Computed values

With r2SCAN meta-GGA, we obtain for SrLaPt2Ga2 in P-3m1 an absorption of a small sphere in water (400 to 700 nm) of 28 μm²/μm³ and an absorption of a small sphere in water (700 to 1350 nm) of 7.0 μm²/μm³.